Computed values

## wurtzite MgO (space group P63mc), at 6 GPa
HSE06@PBE results
calculated smallest direct gap: 5.245 eV
observed: MgO (magnesia, Fm-3m) at ambient pressure: band gap 7.8 eV